Q: What does rev-vdW-DF2//r²SCAN+rVV10 give for the reaction MoO2Cl2 → MoOCl2* + O* at a full inhibitor layer of 1-octanethiol (bound by OctSH → C8H17S* + ½ H2; 5.9 per nm²), less one molecule per cell, on bare molybdenum(110) (A = 1.54 nm² per cell) (remark: not checked against measurements; its electronic state is in doubt; the inhibitors move aside, over an unknown barrier; the reference layer relaxed to a lower form; the top may be a constrained point on the way into the layer)?
A: The transition-state energy (relative to the separated reactants) is 0.07 eV and the shift of the transition-state energy by the inhibitor (inhibited less uninhibited surface, each at its best site) is 4.72 eV.

Task: estimate the transition-state theory on optB88-vdW//r²SCAN+rVV10 result for TiBr4 adsorbed on a full inhibitor layer of (dimethylamino)trimethylsilane (bound by SiMe3(NMe2) + H* → SiC3H9* + C2H7N; 2.8 per nm²) on amorphous SiO2 with 4.1×10¹⁴ OH/cm² (A = 1.45 nm² per cell) (remark: not checked against measurements; one patch of a glass that a learned potential made; the slab has a lower form; with estimated vibrations).
Answer: log10 of the rate constant of molecular desorption in s⁻¹ (250 °C) 11.8 and log10 of the rate constant of molecular desorption in s⁻¹ (400 °C) 13.0

Q: What does transition-state theory on optB88-vdW//r²SCAN+rVV10 give for MoF6 adsorbed on hydroxyl-covered wurtzite ZnO(0001) (bridging OH coverage 5.6 nm⁻²) (A = 1.08 nm² per cell) (remark: not checked against measurements; includes a rearrangement of the surface; the polar slab has an unscreened field)?
A: The Arrhenius activation energy of molecular desorption (250 °C) is 2.87 eV, the log10 of the rate constant of molecular desorption in s⁻¹ (150 °C) is -16.9, the log10 of the rate constant of molecular desorption in s⁻¹ (250 °C) is -10.3, the log10 of the rate constant of molecular desorption in s⁻¹ (350 °C) is -5.9 and the log10 of the rate constant of molecular desorption in s⁻¹ (450 °C) is -2.7.

Q: What does r²SCAN+rVV10 give for the reaction [C7H7N]H* + Hf(NMe2)4 → [C7H7N]Hf(NMe2)3* + HNMe2 (Hf(NMe2)4 = tetrakis(dimethylamido)hafnium) at a full inhibitor layer of p-toluidine (bound by toluidine → C7H8N* + ½ H2; 1.9 per nm²) on bare ruthenium(0001) (A = 1.57 nm² per cell)?
A: The reacting H-N distance at the transition state (shorter of two) is 1.20 Å, the reacting H-N distance at the transition state (longer of two) is 1.42 Å, the reacting Hf-N distance at the transition state (shorter of two) is 2.19 Å and the reacting Hf-N distance at the transition state (longer of two) is 3.76 Å.

Task: estimate the transition-state theory on r²SCAN+rVV10 result for the reaction [C5H7O2]* + Ru(tmm)(CO)3 → [C5H7O2]Ru(tmm)(CO)2* + CO (Ru(tmm)(CO)3 = tricarbonyl(trimethylenemethane)ruthenium) at a full inhibitor layer of acetylacetone (enol) (bound by Hacac + OH* → C5H7O2* + H2O; 2.5 per nm²) on OH-terminated disordered RuO2 layer on Ru(0001) at 3.8 OH/nm², modelling native ruthenium oxide (1.57 nm² slab cell, gas phase at 10 Pa) (remark: not checked against measurements; one patch of a glass that a learned potential made; with estimated vibrations).
Answer: log10 of the prefactor of the reaction from the adsorbed state in s⁻¹ (250 °C) 12.4 and log10 of the rate constant of the reaction from the adsorbed state in s⁻¹ (250 °C) -2.5

Q: What does transition-state theory on rev-vdW-DF2//r²SCAN+rVV10 give for the reaction Hf(NMe2)4 → Hf(NMe2)3* + NMe2* (Hf(NMe2)4 = tetrakis(dimethylamido)hafnium) at a full inhibitor layer of butanoic acid (bound by nPrCOOH → C4H7O2* + ½ H2; 6.1 per nm²), less one molecule per cell, on bare Cu(111) (1.48 nm² cell, gas at 10 Pa) (remark: not checked against measurements; a higher saddle may lie on the way; a surface atom is drawn up, over an unknown barrier; an unconfirmed saddle; the inhibitors move aside, over an unknown barrier; with estimated vibrations)?
A: The log10 of the rate constant of the reaction from the adsorbed state in s⁻¹ (250 °C) is -19.8.

Task: estimate the HSE06-D3(BJ)//r²SCAN+rVV10 result for the reaction O-H* + Hf(NEtMe)4 → O-Hf(NEtMe)3* + HNEtMe (Hf(NEtMe)4 = tetrakis(ethylmethylamido)hafnium) at a full inhibitor layer of bis(dimethylamino)dimethylsilane (bound by SiMe2(NMe2)2 + H* → SiC4H12N* + C2H7N; 1.7 per nm²) on amorphous HfO2 with 6.7×10¹⁴ OH/cm² (A = 1.19 nm² per cell) (remark: not checked against measurements; a surface atom is drawn up, over an unknown barrier; an unconfirmed saddle; one patch of a glass that a learned potential made).
Answer: transition-state energy (relative to the separated reactants) 0.68 eV and shift of the transition-state energy by the inhibitor (inhibited less uninhibited surface, each at its best site) 2.87 eV

Q: What does rev-vdW-DF2//r²SCAN+rVV10 give for the reaction Mo(PhEt)2 → C16H19Mo* + H* (by C-H scission, on the surface's metal atoms; Mo(PhEt)2 = bis(ethylbenzene)molybdenum) on pristine cubic TaN(100), distorted (A = 1.54 nm² per cell) (remark: r2SCAN+rVV10 missed its lab check on barriers; a higher saddle may lie on the way; a structure isn't fully relaxed; its electronic state is in doubt; the adsorbed molecule has a nearly broken bond; the ideal slab's distortion is peculiar to this cell)?
A: The activation barrier (from the adsorbed state) is 0.56 eV.

Task: estimate the r²SCAN+rVV10 result for the reaction MoH2(C5H5)* + H2 → MoH3* + CpH on Si(100)-(2×1), with one H on each dimer atom, carrying the product of Si-H* + MoCp2H2 → Si-MoH2(C5H5)* + CpH (A = 1.18 nm² per cell) (remark: the precursor's own reaction is doubtful; the saddle covers only part of the step).
Answer: H-C distance at the transition state (a bond that the reaction forms) 1.13 Å, Mo-H distance at the transition state (a bond that the reaction forms) 1.73 Å, H-H distance at the transition state (a bond that the reaction breaks) 2.79 Å, Mo-C distance at the transition state (a bond that the reaction breaks, shortest of 5) 2.21 Å, Mo-C distance at the transition state (a bond that the reaction breaks, longest of 5) 2.44 Å and lower bound on the transition state's imaginary frequency 229 cm-1

Q: What does ωB97M-V//r²SCAN+rVV10 give for the reaction O-[C3H9Si]* + InCp → O-In* + [C3H9Si]C5H5 (InCp = (cyclopentadienyl)indium) at a full inhibitor layer of (dimethylamino)trimethylsilane (bound by SiMe3(NMe2) + H* → SiC3H9* + C2H7N; 2.7 per nm²) on amorphous Al2O3 with 7.2 OH per nm² (1.11 nm² cell) (remark: not checked against measurements; one patch of a glass that a learned potential made; the slab has a lower form)?
A: The reaction energy (from the separated reactants to the adsorbed products) is 1.00 eV and the reaction energy (from the separated reactants to the separated products) is 1.89 eV.

Q: What does transition-state theory on optB88-vdW//r²SCAN+rVV10 give for the reaction Ru(PhEt)* + H2 → RuH(PhEt)* + H* (with that H on an atom that held the fragment) on amorphous WO3 with 4.1 OH per nm² (a model of tungsten's native oxide), carrying the product of Ru(PhEt)(Et-chd) → Ru(PhEt)* + Et-chd (1.46 nm² slab cell, gas phase at 10 Pa) (remark: not checked against measurements; a lower path may exist; its electronic state is in doubt; one patch of a glass that a learned potential made; the precursor's own reaction is doubtful)?
A: The Arrhenius activation energy of the reaction from the adsorbed state (250 °C) is 0.50 eV, the log10 of the rate constant of the reaction from the adsorbed state in s⁻¹ (250 °C) is 7.4 and the log10 of the forward rate per site in s⁻¹, ignoring the reverse reaction (250 °C) is -0.1.

Q: What does r²SCAN+rVV10 give for bis(ethylcyclopentadienyl)manganese adsorbed on pristine TiN(100) (A = 1.16 nm² per cell) (remark: crowded by its periodic images; the adsorbed molecule has a nearly broken bond)?
A: The shortest distance from the molecule's Mn to the surface's N is 1.99 Å, the shortest distance from the molecule's C to the surface's Ti is 2.59 Å, the elongation of the molecule's most stretched Mn-C bond on adsorption is 91 % and the net Bader charge of the adsorbed molecule is -0.35 e.

Q: What does transition-state theory on rev-vdW-DF2//r²SCAN+rVV10 give for the reaction Mo(cht)(CO)3 → C10H7MoO3* + H* (by C-H scission; Mo(cht)(CO)3 = tricarbonyl(cycloheptatriene)molybdenum) at a full inhibitor layer of aniline (bound by aniline → C6H6N* + ½ H2; 2.7 per nm²) on bare tungsten(110) (1.48 nm² slab cell, gas phase at 10 Pa) (remark: not checked against measurements; assumes that the H is carried off; from a constrained structure, not a true saddle; with estimated vibrations)?
A: The log10 of the net rate per site in s⁻¹, ignoring competing reactions (150 °C) is -10.3, the log10 of the net rate per site in s⁻¹, ignoring competing reactions (250 °C) is -9.3 and the log10 of the net rate per site in s⁻¹, ignoring competing reactions (350 °C) is -8.5.

Q: What does r²SCAN+rVV10 give for the reaction Ge-H* + Ru(tmm)(CO)3 → Ge-Ru(CO)3(tmm·H)* (Ru(tmm)(CO)3 = tricarbonyl(trimethylenemethane)ruthenium) at a full inhibitor layer of (dimethylamino)trimethylsilane (bound by SiMe3(NMe2) + H* → SiC3H9* + C2H7N; 3.3 per nm²), less one molecule per cell, on Si0.5Ge0.5(100), with OH on each dimer's Si and H on its Ge, on alternate sides of the row (1.22 nm² cell) (remark: not checked against measurements; one random arrangement of the alloy)?
A: The reaction energy (from the separated reactants to the adsorbed products) is 0.72 eV.

Q: What does r²SCAN+rVV10 give for the reaction Ru(EtCp)2 → C14H17Ru* + H* (by C-H scission; Ru(EtCp)2 = bis(ethylcyclopentadienyl)ruthenium) at a full inhibitor layer of acetic acid (bound by AcOH + OH* → C2H3O2* + H2O; 4.1 per nm²) on amorphous MoO3 with 4.1 OH/nm² (model of the native oxide on Mo) (A = 1.46 nm² per cell) (remark: one patch of a glass that a learned potential made; other bonds change too; the reference layer relaxed to a lower form)?
A: The Bader charge of the reacting C atom at the transition state is 0.64 e and the Bader charge of the reacting H atom at the transition state is 0.26 e.

Task: estimate the transition-state theory on rev-vdW-DF2//r²SCAN+rVV10 result for the reaction Hf(NMe2)4 → Hf(NMe2)3* + NMe2* (Hf(NMe2)4 = tetrakis(dimethylamido)hafnium) at a full inhibitor layer of butylphosphonic acid (bound by BuPO3H2 → PC4H10O3* + ½ H2; 4.8 per nm²), less one molecule per cell, on bare platinum(111) (1.67 nm² slab cell, gas phase at 10 Pa) (remark: not checked against measurements; a surface atom is drawn up, over an unknown barrier; from a constrained structure, not a true saddle; the reference layer relaxed to a lower form; with estimated vibrations).
Answer: log10 of the rate constant of the reaction from the adsorbed state in s⁻¹ (250 °C) -32.3